clean Cu(111) surface after addition of 4.6 O/nm², recoil ejection of Cu from the surface, kick along the outward normal to the Cu atom, which has 9 Cu-Cu and 1 Cu-O bonds to the surface and lies 1.10 Å below the highest atom, 0.66 nm² cell at 0 K, one trajectory after a recoil of 6.947 eV / r²SCAN molecular dynamics / restoring force on the copper atom at t = 104.3 fs: 1.90 eV/Å / restoring force on the copper atom at t = 134.3 fs: 1.38 eV/Å